At the r²SCAN level, Ge₃N₄ (I-43d) (at 600 K) shows a median phonon group velocity (heat-carrying modes) of 3.8 km/s.
According to r²SCAN, C₄CaMg₃O₁₂ (R32) (at 300 K) has a median phonon group velocity (heat-carrying modes) of 3.3 km/s.
According to r²SCAN, moganite-type AlO₄P (at 300 K) has a κ-weighted median phonon group velocity for transport along the least conductive direction of 2.0 km/s and a median lifetime of phonons carrying heat along the worst-conducting direction of 14 ps.
At the r2SCAN+rVV10 level, BFSe (R3m) (at 600 K) shows a κ-weighted median phonon group velocity for transport along the least conductive direction of 2.1 km/s.
According to r²SCAN, V₂O₅ (vanadium oxide) (Cc) (at 300 K) has a κ-weighted median phonon group velocity for transport along the least conductive direction of 1.4 km/s.
At the r²SCAN level, SrCoN3 (C2/m) (at 300 K) shows a median phonon group velocity (heat-carrying modes) of 2.3 km/s and a κ-weighted median phonon relaxation time of 6.1 ps.
At the r²SCAN level, O₄SSr (P6₄22) (at 600 K) shows a κ-weighted median phonon group velocity for transport along the least conductive direction of 2.2 km/s.
At the r²SCAN level, Sr₆Y₂Al₄O₁₅ (strontium yttrium aluminum oxide) (C2) (at 300 K) shows a median phonon group velocity (heat-carrying modes) of 2.1 km/s.
At the r²SCAN level, BaCaP4O12 (P21/c) (at 300 K) shows a κ-weighted median phonon group velocity for transport along the least conductive direction of 1.3 km/s and a median lifetime of phonons carrying heat along the worst-conducting direction of 4.7 ps.
At the r2SCAN+rVV10 level, MnO₈Se₂ (C2/m) (at 300 K) shows a κ-weighted median phonon group velocity for transport along the least conductive direction of 0.88 km/s and a median lifetime of phonons carrying heat along the worst-conducting direction of 2.6 ps.
At the r2SCAN+U level, Ag2MnTeO6 (R3) (at 300 K) shows a κ-weighted median phonon group velocity for transport along the least conductive direction of 2.4 km/s.
According to r²SCAN, GeO₂ (I-4m2) (at 300 K) has a median vg (heat carriers, highest-κ direction) of 2.5 km/s.
At the r²SCAN level, Al₂As₂KNaO₉ (Pnma) (at 300 K) shows a κ-weighted median phonon group velocity for transport along the least conductive direction of 2.6 km/s and a median lifetime of phonons carrying heat along the worst-conducting direction of 3.5 ps.
At the r²SCAN level, GaKO₁₂P₄ (C2/m) (at 300 K) shows a median vg (heat carriers, highest-κ direction) of 2.2 km/s and a median τ of heat-carrying phonons along the κ_max direction of 2.6 ps.